First-principles data

1. Pb7Ti12SnO32 [No. 8], wavelength: 450, thickness: 1000, diameter: 30, bias: 2, gap: HSE06, bands: semilocal: HSE06, with r2SCAN's spin-orbit correction calculated bandgap of the photodiode absorber 2.60 eV